First-principles data

Q: What does HISS give for Pd₄TaW (space group P4/mmm, No. 123)?
A: The N(E) within ~0.2 eV of EF is 0.584 states/eV per atom.

Q: What does rVV10 give for BaO₄ (space group P2/m, No. 10)?
A: The N(E) within ~0.2 eV of EF is 0.799 states/eV per atom.

Task: estimate the r2SCAN result for BaGeMg₄Si₂ (space group P4/mmm, No. 123).
Answer: N(E) within ~0.2 eV of EF 0.115 states/eV per atom

Q: What does PBEsol give for Hf₂IrTa (space group P4/mmm, No. 123) (in the Hf₂TaNi lattice)?
A: The N(E) within ~0.2 eV of EF is 0.862 states/eV per atom, the average Fermi velocity is 3.824 10⁵ m/s, the orientationally averaged unscreened plasma frequency is 5.088 eV, the in-plane Drude plasma frequency is 5.783 eV, the ωp ∥ c is 3.281 eV and the (ρλ)_avg over directions is 8.887 10⁻¹⁶ Ω m².

Task: estimate the WC result for Al₃IrTi (space group P3m1, No. 156).
Answer: N(E) within ~0.2 eV of EF 0.575 states/eV per atom

Q: What does r²SCAN+SOC give for AuCu₄Hf (space group F-43m, No. 216) (at a pressure of 8 GPa)?
A: The N(E) within ~0.2 eV of EF is 0.501 states/eV per atom.

Task: estimate the HSE06 result for TiS (space group P63/mmc) (-2.4% uniaxial strain along [1-100]).
Answer: N(E) within ~0.2 eV of EF 0.282 states/eV per atom, average Fermi velocity 3.586 10⁵ m/s, E(ε) − E(0) 3.200 meV per atom and σ_uniaxial (tensile > 0) -4.057 GPa

Task: estimate the HSE06 result for Pt₂SSe₂Te (space group P3m1, No. 156).
Answer: N(E) within ~0.2 eV of EF 0.110 states/eV per atom

Task: estimate the r²SCAN+SOC result for AlMo₄ (space group I4/m, No. 87).
Answer: N(E) within ~0.2 eV of EF 0.533 states/eV per atom

Q: What does r2SCAN give for CuMg₂Ti (space group I4/mmm, No. 139)?
A: The N(E) within ~0.2 eV of EF is 0.557 states/eV per atom.

Task: estimate the WC result for Y2TeSe (space group P4mm) (on the lattice of In2TeSe).
Answer: N(E) within ~0.2 eV of EF 0.593 states/eV per atom and average Fermi velocity 5.120 10⁵ m/s

Q: What does r2SCAN give for NiPdSn₄ (space group P4/mmm, No. 123) (in the PdAuSn₄ lattice)?
A: The N(E) within ~0.2 eV of EF is 0.484 states/eV per atom, the orientationally averaged unscreened plasma frequency is 5.923 eV, the in-plane Drude plasma frequency is 6.193 eV, the ωp ∥ c is 5.342 eV, the (ρλ)_avg over directions is 12.22 10⁻¹⁶ Ω m² and the in-plane ρλ product is 11.20 10⁻¹⁶ Ω m².

Task: estimate the BEEF-vdW result for Au3Cu5 (space group Cmmm) (at 3 GPa).
Answer: N(E) within ~0.2 eV of EF 0.305 states/eV per atom

Task: estimate the HSE06 result for BaCuInZn (space group R3m, No. 160).
Answer: N(E) within ~0.2 eV of EF 0.619 states/eV per atom and average Fermi velocity 4.704 10⁵ m/s

Task: estimate the HSE06 result for GaGeMo₄ (space group P4/mmm, No. 123).
Answer: N(E) within ~0.2 eV of EF 0.575 states/eV per atom

Task: estimate the r²SCAN+SOC result for CuMo₃ (space group Immm, No. 71) (in the Mo₃Ag lattice).
Answer: N(E) within ~0.2 eV of EF 0.794 states/eV per atom and average Fermi velocity 3.951 10⁵ m/s